bare Cu(111), Fe atom (in C4FeO4; bonded to 4 C, and to 3 Cu of the surface) of reacted Fe(CO)5 (split into C4FeO4 (on Cu) and CO (on Cu)), coverage 1.14 per nm² by r2SCAN+rVV10 (remark: other products may be lower) → length of the shortest iron–carbon bond 1.76 Å, distance from Fe to its farthest bonded C neighbor 1.82 Å, minimum adsorbate–substrate bond length d(Fe–Cu) 2.49 Å, longest Fe–Cu bond length to the surface 2.64 Å, vertical position with respect to the top non-H surface atom prior to adsorption 2.1 Å